crystal, symmetry, system, method, average nearest-neighbour interatomic distance [Å], mean distance between the Ni site and its first-shell neighbors [Å]
Nb3Ni4, I4/mmm, at the lattice parameters of Nb3Pt4, r2SCAN meta-GGA, 2.700, 2.889